First-principles data

formula; symmetry; case; functional; remark; result
GaP; F4̄3m, cubic; Si_P substitutional defect in the P core of a pure-edge Lomer dislocation, Burgers vector 1/2⟨110⟩, line along ⟨110⟩, glide plane (001), core structure: 5/7 ring, one defect per 15.4 Å of line; r2SCAN; the crystal between the cell's cores is strongly sheared; "nearest-neighbor distance of Si in bulk, q = -1 2.35 Å; Lowdin charge of Si, bulk defect in charge state -1 -0.08 e"
cubic Y2O3; Ia-3; Ti on Y's site, in its lowest form at each charge; DD-r²SCAN; "the supercell may bias an open shell's anisotropy; not checked against measurements"; "lowest principal value of the force dipole tensor at defect charge q = 0 (positive when it dilates the crystal) -10.7 eV; middle principal value of the elastic dipole tensor Pij at q = 0 (positive = expands the crystal) -10.7 eV; largest eigenvalue of the defect force-dipole tensor at charge 0 (positive when the defect expands the lattice) -9.5 eV"
the reaction CH3N(CH2)CH3* → CH3N(CH2)CH2* + H* on Al/Cu-terminated η2-CuAl(001) (axes b < c < a); -; -; harmonic transition-state theory on optB88-vdW//rev-vdW-DF2; the same calculation in rev-vdW-DF2 missed its lab check on barriers; "log₁₀ of the forward rate constant kf (s⁻¹) at 200 °C -1.3; log₁₀ of the forward rate constant kf (s⁻¹) at 300 °C 1.1; log₁₀ of the forward rate constant kf (s⁻¹) at 400 °C 2.9; 300 °C reverse rate constant per site at unit coverages, log10(k/s⁻¹) -0.7"
zinc-blende GaAs; -; substitutional oxygen impurity at the arsenic site paired with a substitutional boron impurity at the gallium site, charge +1, Cs symmetry, local vibrational mode: the highest of 4, mainly a stretch of O-B; r2SCAN; the structure may be metastable in r2SCAN; "mode kinetic energy fraction on the defect B 0.61; mode kinetic energy fraction on the defect O 0.39; angle of the mode eigenvector to a ⟨111⟩ axis at the defect's boron atom 1 °"